Within rev-vdW-DF2, Ru(C2H5)Cp(CO)2 adsorbed on Ru(10-15) precovered with 1.8 (Cp) per nm² (slab area 1.69 × 10⁻¹⁴ cm² per cell) (remark: this method missed its lab check on clean surfaces; it binds differently on the clean surface) is found to have an E$_{ads}$ − E$_{ads}$(clean surface), positive if weaker of 0.35 eV.
Within LAK on r²SCAN geometries, an O atom (bonded to 3 In; 2.62 Å from the defect) at an O vacancy (charge +2; the missing O was bonded to 4 In; nearest metals In at 2.1 Å, In at 2.4 Å, In at 2.6 Å, In at 3.1 Å and In at 3.1 Å) in amorphous In-Zn oxide (In:Zn = 5:1) (remark: such values missed their lab check; a learned potential made the glass) is found to have a ¹⁷O quadrupolar coupling constant C_Q of 4.69 MHz.
Within harmonic transition-state theory on rev-vdW-DF2, the reaction Zr(N(CH3)2)3(Cp)* + H* → Zr(N(CH3)2)3* + CpH* on Al-terminated D023-ZrAl3(110) (remark: this method missed its lab check on barriers; a lower path, on which other bonds change too, may exist; a lower minimum lies just before the saddle) is found to have a log10 of the forward rate constant in s⁻¹ at 200 °C, per site at unit coverages of -1.4, a log10 of the forward rate constant in s⁻¹ at 300 °C, per site at unit coverages of 1.0 and a log10 of the forward rate constant in s⁻¹ at 400 °C, per site at unit coverages of 2.6.
An In atom (bonded to 6 O; 3.30 Å from the defect) at an O vacancy holding two H (charge +2; as one H on metal and a hydroxyl; the missing O was bonded to 2 In and 2 Zn; nearest metals Zn at 1.9 Å, In at 2.4 Å, Zn at 2.7 Å, In at 2.7 Å and Zn at 3.1 Å) in a-In-Zn-O (cation ratio In:Zn = 1:2) was studied in r²SCAN (remark: not checked against measurements; a learned potential made the glass; without the cell's charged background, about 0.2 eV higher per unit of positive charge; with the core hole its sign may differ), where its ΔE$_B$(In 1s, initial state) with respect to the pristine-film In average equals -0.17 eV and its In 1s binding energy shift in the initial-state approximation, relative to the same atom without the defect equals 0.09 eV.
Si dangling-bond defect of the Si_2O≡Si type near the interface of HfSiO$_4$ on Si(001) (0.7 Å into the Si from interface 1, the upper (001) face of Si against HfSiO4, total charge 0, reaction: Si-H + H′2 → Si-H′ + HH′) was studied in RPBE (remark: one path at one site in one model; the products have a lower arrangement; the same calculation in HSE06 missed its lab check), where its reverse energy barrier equals 1.82 eV and its energy of reaction (final minus initial state) equals 0.21 eV.
Within DD-r²SCAN, N on O's site next to Si on Al's site in θ-Al2O3 (C2/m) (in its lowest form at each charge) (remark: not checked against measurements) is found to have a lowest principal elastic dipole moment at charge 0 (positive sign: defect expands the lattice) of -3.3 eV, an intermediate principal elastic dipole component, charge 0 (sign convention: positive = expansive) of -1.5 eV and a maximum eigenvalue of the elastic dipole tensor P$_{ij}$ for q = 0 (positive = expansive) of 1.7 eV.
Within r²SCAN, V on the Si sublattice at the C-terminated core of the Frank partial dislocation of vacancy character in SiC (#186) (4H polytype, b = 1/4[0001], ξ along ⟨11-20⟩, faulted (0001) plane, lowest-energy core among those searched, 12.3 Å line length per defect) is found to have a d$_{NN}$(V) at the dislocation core, q = 0 of 1.92 Å, a net atomic charge of V at the dislocation core from Löwdin population analysis, charge state 0 of 1.09 e, a local magnetic moment of V at the dislocation core, charge state 0 (Hirshfeld partitioning) of 1.03 μB, a distance of the lowest-energy site from the dislocation core centre, charge state 0 of 2.4 Å and an excess Voronoi volume of its most stable site in the clean dislocation core, for charge state 0 of 10.4 %.
N on O's site next to Sn on In's site in InGaZnO4 (P2/m) (with its cations ordered, on the In site with 6 O neighbours at a mean 2.19 Å and the O site with 1 Ga + 3 In neighbours at a mean 2.15 Å, net spin 1 μB at charge +1 and 0 μB at charge 0) was studied in DD-r²SCAN (remark: the pair isn't bound at some charges; such values missed their lab check), where its vertical optical emission energy, conduction band to defect, charge +1 before capture equals 1.24 eV, its vertical photoionisation energy for electron release from charge state 0 equals 3.52 eV, its classical (Franck-Condon) emission energy for radiative hole capture at charge 0 equals 0.57 eV and its vertical photoionization energy for hole emission from charge state +1 equals 2.85 eV.
H$_2$* dissociation to 2 H* on Rh(211) + 2.2 MeCp/nm² (slab area 1.78 × 10⁻¹⁴ cm² per cell) was studied in harmonic transition-state theory on optB88-vdW//rev-vdW-DF2 (remark: the same calculation in rev-vdW-DF2 missed its lab check on clean surfaces' barriers; an adsorbed state may be short-lived; it may split as it lands; no saddle, as the path falls straight to the products), where its log10 k$_{fwd}$ (s⁻¹) at 200 °C equals 12.2, its log10 k$_{fwd}$ (s⁻¹) at 300 °C equals 12.3 and its log10 k$_{fwd}$ (s⁻¹) at 400 °C equals 12.4.
A free-standing 0.61 nm diameter [100] nanowire of Ru2Si (Pnma) (12 atoms per repeat, as Ru8Si4) was studied in r²SCAN (remark: this method missed its lab check on elements' work functions; magnetic here, unlike the bulk, perhaps spuriously; counted from a Fermi level inside its gap), where its Φ equals 4.55 eV.
Within transition-state theory with Eckart tunneling on PW6B95-D3(BJ)//ωB97X-D3(BJ), the gas-phase proton-transfer reaction PtCl₂(CO)₂ + HBr → PtBrCl(CO)₂ + HCl (remark: the same calculation in ωB97M-V missed its lab check on rates) is found to have a common logarithm of the high-pressure limiting rate coefficient in cm³ molecule⁻¹ s⁻¹ at 100 °C of -21.4, a common logarithm of the high-pressure limiting rate coefficient in cm³ molecule⁻¹ s⁻¹ at 200 °C of -19.7, a common logarithm of the high-pressure limiting rate coefficient in cm³ molecule⁻¹ s⁻¹ at 300 °C of -18.5 and a common logarithm of the high-pressure limiting rate coefficient in cm³ molecule⁻¹ s⁻¹ at 400 °C of -17.7.
Within HSE06 on r²SCAN geometries, an O atom (bonded to 1 Ga and 3 Zn; to 1 Ga and 2 Zn without the defect; 3.11 Å from the defect) at an O vacancy holding one H (charge +1; as H on metal; the missing O was bonded to 1 In and 2 Zn; nearest metals Zn at 1.7 Å, Zn at 1.7 Å, Zn at 2.8 Å, In at 3.0 Å and In at 3.3 Å) in amorphous In-Ga-Zn oxide (In:Ga:Zn = 1:1:4) (remark: such values missed their lab check; a learned potential made the glass; includes a lasting rearrangement of the glass; the sign means little, as η is near 1) is found to have a ¹⁷O quadrupolar coupling constant C_Q of -2.42 MHz.
surface decomposition of SiH$_3$CH$_3$* to SiH$_2$CH$_3$* + H* on the Si termination of Mo$_5$Si$_3$(110) was studied in RPBE//rev-vdW-DF2 (remark: the barrier may be too low, as DFT didn't follow the whole path; it probably has a faster way to split), where its intrinsic activation energy of the surface step, from the adsorbed reactant equals 0.02 eV and its transition-state energy relative to the gas-phase reactant equals -0.47 eV.
The reaction O-H* + Si2Cl6 → O-Si(SiCl3)Cl2* + HCl (first ligand exchange; SiCl3 = trichlorosilyl) on amorphous HfO$_2$ with 6.7 × 10¹⁴ OH groups/cm² (simulation box cross-sectional area: 1.19 nm2) was studied in r²SCAN+rVV10 (remark: one patch of a glass that a learned potential made; other bonds change too), where its highest occupied level of the slab relative to the vacuum level after the reaction and removal of any gaseous product equals -6.05 eV, its energy of the slab's lowest unoccupied state relative to the vacuum level after reaction and removal of any gas-phase product equals -1.77 eV and its Δμ$_z$ per cell (z outward, surface after the step minus surface before, any gaseous product removed) equals -0.20 e Å.
Within DD-r²SCAN, the F–Zn complex (F$_{i}$–Zn$_{Si}$) in c-Si (total magnetic moment 1 μB for q = 0 and 0 μB for q = -1) is found to have a (0/-) thermodynamic transition level above the valence band edge of 0.43 eV and a (0/-) thermodynamic transition level below the conduction band edge of 0.72 eV.
An O atom (bonded to 3 Ga; 2.44 Å from the defect) at an O vacancy holding one H (charge -1; as H on metal; the missing O was bonded to 3 Ga; nearest metals Ga at 1.9 Å, Ga at 2.0 Å, Ga at 2.2 Å, Ga at 3.0 Å and Ga at 3.2 Å) in non-crystalline Ga$_2$O$_3$ was studied in r²SCAN (remark: not checked against measurements; a learned potential made the glass; metals trap two of the electrons; without the cell's charged background, about 0.2 eV higher per unit of positive charge; with the core hole its sign may differ), where its ΔE$_B$(O 1s, initial state) with respect to the pristine-film O average equals -0.15 eV and its O 1s binding energy shift in the initial-state approximation, relative to the same atom without the defect equals 0.32 eV.
Within DD-r²SCAN, Fe incorporated on the Ti sublattice in rutile TiO$_2$ (#136) (total magnetic moment 3 μB for q = +1 and 4 μB for q = 0) (remark: one charge is never the lowest (negative U); the spin is unsure; depends on the cell's size; from an extrapolated curve; such values missed their lab check) is found to have a relaxation energy in charge state +1, from the equilibrium geometry of charge state 0 of 0.98 eV and a Huang–Rhys S of the final charge state +1 after a vertical transition at the geometry of charge state 0 of 31.
GaN (#216) ((111)[1-10] shear loading, all other σ$_{ij}$ = 0) was studied in r²SCAN, where its Ga-N bond length (most elongated bond of this type) under a shear strain of 36.5% equals 2.024 Å, its Ga-N bond length (most elongated bond of this type) under a shear strain of 38.5% equals 2.032 Å and its Ga-N bond length (most elongated bond of this type) under a shear strain of 42% equals 2.044 Å.
A Ga atom (bonded to 4 O; to 5 O without the defect; 2.36 Å from the defect) at interstitial H (charge -1; as a hydroxyl; nearest metals Ga at 2.4 Å, Ga at 2.4 Å, In at 2.8 Å, Ga at 2.9 Å and Ga at 3.0 Å) in non-crystalline In–Ga–Zn oxide with [In]:[Ga]:[Zn] = 1:2:1 was studied in LAK on r²SCAN geometries (remark: such values missed their lab check; a learned potential made the glass; it may ionize in a larger cell; metals trap two of the electrons, and in HSE06 such forms are almost never as stable as charge +1; includes a lasting rearrangement of the glass), where its C_Q (e²qQ/h) of ⁷¹Ga equals 10.3 MHz.
Within optB88-vdW//rev-vdW-DF2, the reaction MoCp2Cl2* → Mo(cyclo[CCHCHCHCH])CpCl2* + H* on Mo(110) precovered with 3.4 C2H5 per nm² (slab area 1.75 × 10⁻¹⁴ cm² per cell) (remark: the same calculation in rev-vdW-DF2 missed its lab check on clean surfaces' barriers; further bonds break past the saddle) is found to have a transition-state destabilization relative to the clean surface, both energies referenced to the gas (positive = less stable) of -0.07 eV.
A Cl atom (in C6H18BiClSbSi2; bonded to Bi; accepting an H bond from O) of the adsorbed product of the step O-BiCl2* + Sb(SiMe3)3 → O-BiCl(Sb(SiMe3)2)* + SiMe3Cl (earlier: BiCl3 binds at O-H and loses Cl as HCl) on α-cristobalite SiO$_2$(101) surface with 4.9 single silanol groups per nm² (coverage 0.61 × 10¹⁴ cm⁻²) was studied in r²SCAN on r²SCAN+rVV10 geometries (remark: the product may have lower forms), where its Bader effective charge of chlorine in the ground state equals -0.63 e.
Within ωB97M-V//r²SCAN+rVV10, the ligand transfer F* + Al(NMe2)3 → NMe2* + AlF(NMe2)2, which hands NMe2 to the added Al atom (originally bonded to 5 F) on α-AlF$_3$(01-12) with an added AlF$_3$ monomer (periodic surface cell, 1.92 nm² in area) (remark: r2SCAN+rVV10 missed its lab check on barriers; a lower path may exist; no saddle was found; the barrier may be largely the molecule's release from another site; the product has a lower form) is found to have a ΔE‡ relative to the adsorbed state of 2.88 eV.
Within PBEsol on HSE06 geometries, the Ta–Sc complex (Ta$_{Hf}$–Sc$_{Hf}$) in HfZrO$_4$ (#7) (polar orthorhombic phase, Hf and Zr in alternate (001) planes, charge -1, spin 1/2, about C1 symmetry, nucleus: Hf with 7 O at 2.04 to 2.27 Å, 3.79 Å from the atom with the most spin) (remark: hardly checked against measurements for such a metal; the isotropic part lacks core polarization) is found to have a ¹⁷⁷Hf Fermi contact hyperfine interaction of 2.39 MHz and an axial part (A∥ − A$_{iso}$)/2 of the ¹⁷⁷Hf hyperfine tensor of 0.48 MHz.
A Fe interstitial in cubic Y$_2$O$_3$ (in the lowest-energy configuration along its migration path) was studied in PBEsol (remark: a rival form or path lies close; the supercell may bias an open shell's anisotropy; not checked against measurements), where its lowest principal elastic dipole moment at charge 0 (positive sign: defect expands the lattice) equals 4.0 eV, its intermediate principal elastic dipole component, charge 0 (sign convention: positive = expansive) equals 4.0 eV and its maximum eigenvalue of the elastic dipole tensor P$_{ij}$ for q = 0 (positive = expansive) equals 7.0 eV.
Ta_Ru at the (110) APB in RuAl (#221) (1/2[1-11] translation, with the structure then moved off ideal parallel to the fault plane) was studied in PBEsol on r²SCAN geometries (remark: not checked against measurements; the reference site may not be converged), where its segregation energy at the site closest to the fault plane (negative = bound) equals -0.140 eV and its segregation energy E$_{seg}$ on the site near the fault with the lowest r2SCAN energy, which this method does not place lowest, negative when bound equals -0.040 eV.
A Co interstitial in InAlP$_2$ (#115) was studied in r²SCAN with HSE06 band edges (remark: a lower state may be missing), where its maximum stable charge state, q$_{max}$ equals 2 e and its lowest stable charge state equals -1 e.
A P atom (bonded to 3 N, and to Cu of the surface) of intact adsorbed P(NMe2)3 on adsorbate-free Cu(111) (coverage 1.14 × 10¹⁴ cm⁻²) was studied in PBEsol ΔSCF on r²SCAN+rVV10 geometries (remark: not checked against measurements), where its core-level P 2p3/2 binding-energy shift (relative to P bonded to 3 N in gaseous P(NMe2)3, after adding the adsorbate-free surface's work function) equals 0.49 eV.
Ga incorporated on the Zr sublattice in monoclinic ZrO$_2$ (M$_{tot}$ = 2 μ_B at q = +1, M$_{tot}$ = 1 μ_B at q = 0, metastable state at q = +1) was studied in HISS (remark: the same atoms are lower as another defect; such values missed their lab check), where its effective mode energy in charge state +1, one-dimensional +1/0 configuration coordinate equals 34 meV, its relaxation energy in charge state 0, from the equilibrium geometry of charge state +1 equals 1.44 eV, its Huang–Rhys S of the final charge state 0 after a vertical transition at the geometry of charge state +1 equals 35, its effective mode energy in charge state 0, one-dimensional +1/0 configuration coordinate equals 37 meV and its emission bandwidth at 0 K for electron capture by a center of charge +1 equals 0.59 eV.
The vacancy–Si complex (Va$_{Al}$–Si$_{Al}$) in w-AlN (charge 0, spin 1, about C1 symmetry, nucleus: Al with 4 N at 1.87 to 1.90 Å, 1.87 Å from the atom with the most spin) was studied in DD-PBE0 on HSE06 geometries, where its ²⁷Al quadrupolar coupling constant equals 3.07 MHz and its ∫(ρ↑ − ρ↓) dV over the atom's Voronoi cell equals 0.000 electrons.
Within PBE0-D3(BJ)/SMD//B3LYP-D4, the aqueous reaction TiF$_3$-OSi(OH)$_3$ + F⁻ (Ti–O cleavage, Ti silicate cluster model) (with 3 extra explicit water molecules and 1 M etchant, route where the new group first attaches to the metal) (remark: this method missed its lab check; the change with temperature is unreliable; the metal has fewer neighbors than in many solids, so may react far more easily than its film; the metal may hold too few waters; ωB97M-V's barriers on metals are below measured ones; forms with a further bridge, which can be much lower, were left out) is found to have a per-bond log10 TST rate (rate in s⁻¹) for 1 M etchant at T = 80 °C of 7.2.
the aqueous cleavage of the Ta-O bond of TaO(OH)2-OTaO(OH)2 (a cluster model of Ta2O5) by Cl⁻ (3 further explicit waters, etchant at 1 mol/L, a path on which the metal first binds the new group) was studied in ωB97M-V/SMD//B3LYP-D4 (remark: this method missed its lab check; includes the metal's uptake of water; the metal may hold too few waters; forms with a further bridge, which can be much lower, were left out), where its ΔG$_{PC}$ relative to isolated reactants (T = 25 °C) equals -39.1 kJ mol⁻¹.
Vacancy-mediated Li diffusion in Mo$_3$Al (#223) (substitutional on the Mo site, paired with V_Mo) was studied in PBEsol on r²SCAN geometries (remark: the same calculation in r2SCAN missed its lab check; an upper bound), where its activation energy of diffusion at a fixed vacancy concentration equals 2.65 eV.